Calculated properties

## α-cristobalite SiO2(101) with 4.9 single silanols per nm², surface O atom (bonded to Si, and to Ta of the adsorbate; level with the adsorbate-free surface's top heavy atom) beside reacted Ta(NMe2)5 (turned into C10H31N5Ta (with H from the slab, on O)), coverage 0.61 per nm²
r²SCAN ΔSCF on r²SCAN+rVV10 geometries results
remark: its lab check passed, but had no case like this; other products may be lower
BE(O 1s) relative to E_vac of the surface prior to adsorption (single-line experimental calibration): 536.33 eV
O 1s CLS relative to the substrate component: -1.65 eV
initial-state part of BE(O 1s) − BE(substrate O 1s): -0.67 eV
final-state component of the O 1s CLS (referenced to the substrate line): -0.98 eV